Formula & System & Theory & Remark & Mean effective coordination number (ECoN) of In & avg. bond length (In) [Å] & Mean Bader charge q$_{B}$ of indium [e] & Mean number of cations bound to NH & Mean bond length of NH [Å] & Mean Bader charge of NH [e] \\
\hline
a free-standing (0001) film of 7 cation layers cut from wurtzite (P63mc) ZnO & 2×2 cell, with 2 × (OH⁻ added on the positive face and H⁺ added on the negative face), doped with 1 In for Zn and 1 N for O per 36 Å² cell, dopants in the outermost cation layer at the polarization's negative face & r2SCAN+rVV10 & not checked against measurements & 3.9 & 2.039 & 1.76 & 3 & 1.96 & -1.02 \\